ωB97M-V//r2SCAN+rVV10 with a CCSD(T) cluster correction predicts that the reaction BH3(g) + H* → BH2* + H2(g) (exchange with a surface group; the two bonds swap partners) at a surface Si atom on H-covered Si(001)-2×1, strained by −1.5% in its plane (2.29 nm² cell) (remark: not checked against measurements; a higher saddle may lie on the way; no saddle was found) has an Ea (relative to the adsorbed state) of 0.72 eV.